Calculated properties

formula & case & theory & remark & quadrupole coupling C_Q of ¹⁷O [MHz] \\
\hline
amorphous InGaZnO4 (cooled at 270 K/ps) & O atom (bonded to 1 In, 1 Ga and 1 Zn at 1.79 to 2.16 Å), defect-free, quenched sample 2 & HSE06 on r2SCAN geometries & such values missed their lab check; a learned potential made the glass & -4.21 \\